When ordered Cd₀.₅Zn₀.₅Te (P3m1, trigonal) is calculated with PET-MAD-S 1.6 (machine-learned potential), the bulk elastic modulus is 41 GPa.
We ran rev-vdW-DF2 on ordered W₀.₂₅Mo₀.₇₅O₃ (Pm, monoclinic) and found that its formation enthalpy is -2.11 eV atom⁻¹.
When RuNiAl2 (P4mm) is calculated with DFT (PBE), the lattice parameter a is 3.002 Å, the unit-cell parameter c is 17.22 Å, the crystal density is 6.859 g/cm3 and the mean nearest-neighbour distance is 2.546 Å.
We ran r2SCAN meta-GGA on HfMoN (Pm, monoclinic) and found that its formation enthalpy is -0.94 eV atom⁻¹.
We ran DFT (PBE) on InGaTe2 (I222) (+2% biaxial strain in the (100) plane) and found that its elastic strain energy is 2.492 meV/atom and its mean in-plane stress σ_∥ (positive = tensile) is 0.735 GPa.
We ran HSE06@PBE on a 2D form of SnSSe and found that its calculated band gap is 1.65 eV.
When InAlAsSb (Pmm2) is calculated with PET-OMat-S (machine-learned potential) (remark: without LO-TO splitting), the highest optical phonon frequency at Γ is 313 cm-1.
We ran DFT (PBE) on a 2D form of In₂Ga₄Se₃S₃ (+6% uniaxial strain along a shortest lattice vector) and found that its electron effective mass m* is 0.20 mₑ.